Calculated properties

- glassy InGaZnO<sub>4</sub>, O atom (bonded to 1 Ga and 2 Zn; to 1 In, 1 Ga and 2 Zn without the defect; 2.25 Å from the defect) at interstitial H (charge -1; as a hydroxyl; nearest metals Zn at 2.4 Å, Ga at 2.6 Å, In at 2.6 Å, In at 2.9 Å and Zn at 3.2 Å): HSE06 on r²SCAN geometries (remark: such values missed their lab check; a learned potential made the glass; it may ionize in a larger cell; metals trap two of the electrons, and in HSE06 such forms are almost never as stable as charge +1; includes a lasting rearrangement of the glass) C_Q (e²qQ/h) of ¹⁷O 3.64 MHz
- amorphous In-Ga-Zn-O (In:Ga:Zn = 1:3:2), O atom (bonded to 1 In, 2 Ga and 1 Zn; 3.59 Å from the defect) at an O vacancy (charge 0; the missing O was bonded to 1 In, 1 Ga and 1 Zn; nearest metals Zn at 1.7 Å, In at 2.0 Å, Ga at 2.6 Å, Zn at 3.2 Å and Ga at 3.6 Å): DFT-r2SCAN (remark: such values missed their lab check; a learned potential made the glass) C_Q (e²qQ/h) of ¹⁷O 2.51 MHz, asymmetry η<sub>Q</sub> of the quadrupole coupling tensor 0.56
- amorphous In-Ga-Zn-O (In:Ga:Zn = 5:1:6), O atom (bonded to 2 Ga and 1 Zn; 3.35 Å from the defect) at an O vacancy (charge 0; the missing O was bonded to 2 In, 1 Ga and 1 Zn; nearest metals Ga at 1.6 Å, In at 1.8 Å, Zn at 2.3 Å, In at 2.7 Å and In at 3.5 Å): LAK on r²SCAN geometries (remark: such values missed their lab check; a learned potential made the glass) C_Q (e²qQ/h) of ¹⁷O 4.59 MHz
- amorphous In-Ga-Zn-O (In:Ga:Zn = 1:1:2), O atom (bonded to 1 In, 1 Ga and 2 Zn; 3.54 Å from the defect) at an O vacancy holding two H (charge +2; as one H on metal and a hydroxyl; the missing O was bonded to 2 In and 2 Zn; nearest metals Zn at 1.8 Å, In at 2.1 Å, In at 2.4 Å, Zn at 3.0 Å and Ga at 3.4 Å): DFT-r2SCAN (remark: such values missed their lab check; a learned potential made the glass; the sign means little, as η is near 1) C_Q (e²qQ/h) of ¹⁷O 3.47 MHz, asymmetry η<sub>Q</sub> of the quadrupole coupling tensor 0.95
- amorphous In-Ga-Zn oxide (In:Ga:Zn = 4:2:3), O atom (bonded to 2 In and 1 Zn; 2.95 Å from the defect) at an O vacancy holding one H (charge +1; as H on metal; the missing O was bonded to 1 In, 1 Ga and 2 Zn; nearest metals Ga at 1.7 Å, Zn at 2.1 Å, In at 2.5 Å, Zn at 2.8 Å and Zn at 3.5 Å): HSE06 on r²SCAN geometries (remark: such values missed their lab check; a learned potential made the glass) C_Q (e²qQ/h) of ¹⁷O 4.92 MHz
- amorphous In-Ga-Zn-O (In:Ga:Zn = 5:1:3), O atom (bonded to 3 In and 1 Zn at 2.00 to 2.19 Å), melt-quench model no. 1, without defects: HSE06 on r²SCAN geometries (remark: such values missed their lab check; a learned potential made the glass) C_Q (e²qQ/h) of ¹⁷O -0.99 MHz
- glassy Ga<sub>2</sub>O<sub>3</sub>, O atom (bonded to 3 Ga at 1.84 to 2.04 Å), melt-quench model no. 1, without defects: DFT-r2SCAN (remark: such values missed their lab check; a learned potential made the glass) C_Q (e²qQ/h) of ¹⁷O 6.30 MHz, asymmetry η<sub>Q</sub> of the quadrupole coupling tensor 0.05
- amorphous In-Ga-Zn-O (In:Ga:Zn = 1:3:6), O atom (bonded to 1 In, 1 Ga and 1 Zn; 3.44 Å from the defect) at an O vacancy holding one H (charge -1; as H on metal; the missing O was bonded to 1 In, 1 Ga and 1 Zn; nearest metals Ga at 2.1 Å, Zn at 2.3 Å, Zn at 3.1 Å, In at 3.4 Å and Zn at 3.5 Å): LAK on r²SCAN geometries (remark: such values missed their lab check; a learned potential made the glass; it may ionize in a larger cell; metals trap two of the electrons, and in HSE06 such forms are almost never as stable as charge +1) C_Q (e²qQ/h) of ¹⁷O 4.96 MHz
- amorphous Ga-Zn oxide (Ga:Zn = 5:1), O atom (bonded to 3 Ga; 3.17 Å from the defect) at an O vacancy (charge 0; the missing O was bonded to 3 Ga; nearest metals Ga at 1.5 Å, Ga at 1.6 Å, Ga at 2.2 Å, Ga at 3.4 Å and Ga at 3.7 Å): LAK on r²SCAN geometries (remark: such values missed their lab check; a learned potential made the glass) C_Q (e²qQ/h) of ¹⁷O 5.42 MHz
- amorphous In-Zn mixed oxide with a molar In-to-Zn ratio of 1:1, O atom (bonded to 1 In and 3 Zn at 1.95 to 2.13 Å), melt-quench model no. 4, without defects: r²SCAN with semicore states (remark: such values missed their lab check; a learned potential made the glass; the sign means little, as η is near 1) C_Q (e²qQ/h) of ¹⁷O -2.74 MHz
- amorphous In-Ga oxide (In:Ga = 1:2), O atom (bonded to 3 Ga at 1.83 to 2.02 Å), defect-free, quenched sample 1: HSE06 on r²SCAN geometries (remark: such values missed their lab check; a learned potential made the glass) C_Q (e²qQ/h) of ¹⁷O 5.34 MHz
- amorphous In-Ga-Zn oxide (In:Ga:Zn = 2:1:1), O atom (bonded to 2 In, 1 Ga and 1 Zn at 1.88 to 2.60 Å), defect-free, quenched sample 7: DFT-r2SCAN (remark: such values missed their lab check; a learned potential made the glass; the sign means little, as η is near 1) C_Q (e²qQ/h) of ¹⁷O 2.52 MHz, asymmetry η<sub>Q</sub> of the quadrupole coupling tensor 0.97
- amorphous In-Ga mixed oxide with a molar In-to-Ga ratio of 3:1, O atom (neighbours In at 2.12 Å (which has 5 O), In at 2.16 Å (5 O), In at 2.27 Å (5 O), In at 2.34 Å (4 O); 3.14 Å from the defect) at an O vacancy holding one H (charge -1; as H on metal; the missing O was bonded to 4 In; nearest metals Ga at 1.6 Å, In at 2.2 Å, In at 2.3 Å, In at 2.6 Å and In at 3.7 Å): LAK on r²SCAN geometries (remark: such values missed their lab check; a learned potential made the glass; it may ionize in a larger cell; metals trap two of the electrons, and in HSE06 such forms are almost never as stable as charge +1) C_Q (e²qQ/h) of ¹⁷O -2.15 MHz, asymmetry η<sub>Q</sub> of the quadrupole coupling tensor 0.60
- amorphous In-Ga-Zn-O (In:Ga:Zn = 2:3:1), O atom (bonded to 2 In and 2 Ga; 2.80 Å from the defect) at an O vacancy (charge +2; the missing O was bonded to 1 In and 2 Ga; nearest metals In at 2.2 Å, Ga at 2.2 Å, Ga at 2.3 Å, In at 3.4 Å and Zn at 3.4 Å): LAK on r²SCAN geometries (remark: such values missed their lab check; a learned potential made the glass) C_Q (e²qQ/h) of ¹⁷O -2.61 MHz
- amorphous In-Ga mixed oxide with a molar In-to-Ga ratio of 1:5, O atom (bonded to 3 Ga; 3.36 Å from the defect) at interstitial H (charge -1; as H on metal; nearest metals Ga at 1.7 Å, In at 2.0 Å, Ga at 3.1 Å, Ga at 3.2 Å and Ga at 3.2 Å): HSE06 on r²SCAN geometries (remark: such values missed their lab check; a learned potential made the glass; usually not the lowest form at this charge; includes a lasting rearrangement of the glass) C_Q (e²qQ/h) of ¹⁷O 4.78 MHz
- amorphous In-Zn mixed oxide with a molar In-to-Zn ratio of 1:3, O atom (bonded to 1 In and 3 Zn; 2.46 Å from the defect) at an O vacancy holding two H (charge +2; as one H on metal and a hydroxyl; the missing O was bonded to 3 In and 1 Zn; nearest metals Zn at 2.1 Å, In at 2.1 Å, In at 2.2 Å, In at 2.7 Å and Zn at 2.8 Å): HSE06 on r²SCAN geometries (remark: such values missed their lab check; a learned potential made the glass) C_Q (e²qQ/h) of ¹⁷O 1.44 MHz
- amorphous In-Ga-Zn-O (In:Ga:Zn = 2:2:1), O atom (bonded to 2 In, 1 Ga and 1 Zn; 3.15 Å from the defect) at interstitial H (charge -1; as a hydroxyl; nearest metals Zn at 2.5 Å, In at 2.7 Å, In at 2.8 Å, Ga at 2.9 Å and Zn at 2.9 Å): DFT-r2SCAN (remark: such values missed their lab check; a learned potential made the glass; it may ionize in a larger cell; metals trap two of the electrons, and in HSE06 such forms are almost never as stable as charge +1; includes a lasting rearrangement of the glass) C_Q (e²qQ/h) of ¹⁷O 1.17 MHz, asymmetry η<sub>Q</sub> of the quadrupole coupling tensor 0.79
- amorphous Ga-Zn oxide (Ga:Zn = 1:2), O atom (bonded to 2 Ga and 2 Zn at 1.85 to 2.08 Å), defect-free, quenched sample 1: LAK on r²SCAN geometries (remark: such values missed their lab check; a learned potential made the glass) C_Q (e²qQ/h) of ¹⁷O -3.78 MHz
- amorphous In-Ga-Zn-O (In:Ga:Zn = 10:1:1), O atom (bonded to 3 In; 2.70 Å from the defect) (the higher in coupling of 2 such) at an O vacancy (charge 0; the missing O was bonded to 3 In; nearest metals In at 1.8 Å, In at 2.3 Å, In at 2.3 Å, In at 3.1 Å and In at 3.6 Å): HSE06 on r²SCAN geometries (remark: such values missed their lab check; a learned potential made the glass; it may ionize in a larger cell) C_Q (e²qQ/h) of ¹⁷O 6.43 MHz
- amorphous In-Ga-Zn oxide (In:Ga:Zn = 4:1:1), O atom (bonded to 2 In and 1 Ga at 1.80 to 2.23 Å), defect-free, quenched sample 1: DFT-r2SCAN (remark: such values missed their lab check; a learned potential made the glass) C_Q (e²qQ/h) of ¹⁷O 4.61 MHz, asymmetry η<sub>Q</sub> of the quadrupole coupling tensor 0.86
- amorphous Ga-Zn oxide (Ga:Zn = 1:5), O atom (bonded to 2 Ga and 1 Zn; 2.76 Å from the defect) at an O vacancy (charge 0; the missing O was bonded to 2 Ga and 1 Zn; nearest metals Ga at 1.4 Å, Ga at 1.6 Å, Zn at 1.7 Å, Zn at 3.3 Å and Zn at 3.4 Å): HSE06 on r²SCAN geometries (remark: such values missed their lab check; a learned potential made the glass) C_Q (e²qQ/h) of ¹⁷O 5.36 MHz
- amorphous In-Ga-Zn-O (In:Ga:Zn = 3:1:2), O atom (bonded to 2 In and 1 Zn; 3.47 Å from the defect) at an O vacancy holding one H (charge +1; as H on metal; the missing O was bonded to 1 In and 3 Zn; nearest metals Zn at 2.0 Å, In at 2.1 Å, Zn at 2.4 Å, Zn at 2.5 Å and Zn at 3.4 Å): LAK on r²SCAN geometries (remark: such values missed their lab check; a learned potential made the glass) C_Q (e²qQ/h) of ¹⁷O 5.26 MHz
- amorphous In-Ga-Zn oxide (In:Ga:Zn = 1:4:1), O atom (bonded to 2 Ga and 1 Zn; 3.02 Å from the defect) at an O vacancy holding one H (charge +1; as H on metal; the missing O was bonded to 3 Ga; nearest metals Ga at 1.8 Å, Ga at 2.3 Å, Ga at 2.8 Å, Ga at 3.0 Å and Ga at 3.1 Å): LAK on r²SCAN geometries (remark: such values missed their lab check; a learned potential made the glass) C_Q (e²qQ/h) of ¹⁷O 4.79 MHz
- amorphous In-Ga-Zn-O (In:Ga:Zn = 2:1:2), O atom (bonded to 1 In, 1 Ga and 2 Zn; to 1 In and 2 Zn without the defect; 2.62 Å from the defect) at an O vacancy holding two H (charge 0; as two H on metals; the missing O was bonded to 2 In and 2 Zn; nearest metals In at 2.2 Å, In at 2.2 Å, Zn at 2.6 Å, Zn at 3.1 Å and In at 3.7 Å): LAK on r²SCAN geometries (remark: such values missed their lab check; a learned potential made the glass; the sign means little, as η is near 1) C_Q (e²qQ/h) of ¹⁷O -1.46 MHz